First-principles data

With PBEsol, we obtain for SnGeSi₂O₈ in Imm2, #44 (+1% uniaxial strain along [010]) a conduction-band effective mass of 0.30 m_e. Calculations on Mo₂S₃Se in Pmm2, #25 with r2SCAN+rVV10 (remark: doubtful) yield a conduction-band effective mass of 0.73 m_e. Calculations on a two-dimensional crystal of BaSb₂Te₄ (on the lattice of PbSb2Te4) with r2SCAN yield a conduction-band effective mass of 0.14 m_e. Calculations on La₂Si₂O₇ in P2₁/m, #11 (+1.5% biaxial strain in the (001) plane) with PBEsol (remark: doubtful: two programs disagree under PBEsol) yield a conduction-band effective mass of 0.72 m_e. With PBE, we obtain for Cd₃HgZn₂S₆ in Cm, #8 (-1.2% uniaxial strain along [100]) a conduction-band effective mass of 0.11 m_e. Calculations on 6H-SiC (+2.4% biaxial strain in the (11-20) plane) with r2SCAN+D4 yield a conduction-band effective mass of 0.49 m_e. In the lab, unstrained SiC (6H, P63mc) shows an electron mass of 0.61 m_e. With PBE, we obtain for LaYLu₂O₆ in P3̄m1, #164 a conduction-band effective mass of 0.43 m_e. Calculations on InAl2Sb3 in P3m1 (at 1.5 GPa) with PBEsol+SOC (remark: doubtful) yield a conduction-band effective mass of 0.06 m_e. Calculations on Sr₂ZrTiO₆ in I4/m, #87 (-2.25% uniaxial strain along [110]) with rev-vdW-DF2 yield a conduction-band effective mass of 0.78 m_e. With PBE+D3(BJ), we obtain for GaBP₂ in R3m, #160 a conduction-band effective mass of 0.33 m_e. With PBE, we obtain for SbNi2AlO6 in R3 (+2% biaxial strain in the (0001) plane, other dimensions held) a conduction-band effective mass of 0.34 m_e. Calculations on Mg₄As₂Se in P6̄m2, #187 with optB88-vdW yield a conduction-band effective mass of 0.10 m_e. With SCAN, we obtain for Sn₅MgO₆ in P4mm, #99 a conduction-band effective mass of 0.37 m_e. Calculations on HfWO₅ in Pm, #6 with r2SCAN yield a conduction-band effective mass of 0.74 m_e. Calculations on InGa3S4 in P3m1 with PBE+D3(BJ) yield a conduction-band effective mass of 0.18 m_e. With PBEsol, we obtain for CrO in P4₂/mmc, #131 (+0.8% biaxial strain in the (001) plane) a conduction-band effective mass of 0.63 m_e. With AM05, we obtain for Pb₂SnTiO₆ in Amm2, #38 a conduction-band effective mass of 0.37 m_e. With PBE, we obtain for Ta3NbO10 in Amm2 (-1.2% biaxial strain in the (001) plane) a conduction-band effective mass of 0.97 m_e. With PBEsol, we obtain for defect chalcopyrite CdAl2S4 in I-4 (+2.4% biaxial strain in the (110) plane, other dimensions held) a conduction-band effective mass of 0.25 m_e. Calculations on alpha-GeSe (+1.5% uniaxial strain along [001], other dimensions held) with rSCAN (remark: doubtful) yield a conduction-band effective mass of 0.26 m_e. Calculations on KLiTe in P4/nmm, #129 (+1.5% biaxial strain in the (001) plane) with LDA yield a conduction-band effective mass of 0.24 m_e. With WC, we obtain for TaSbO₅ in I4mm, #107 a conduction-band effective mass of 0.85 m_e. With LDA, we obtain for Cd₂HgF₆ in Immm, #71 (+2% biaxial strain in the (100) plane, other dimensions held) a conduction-band effective mass of 0.34 m_e. With rev-vdW-DF2, we obtain for Hf₂ZrTiO₈ in C222, #21 a conduction-band effective mass of 0.87 m_e.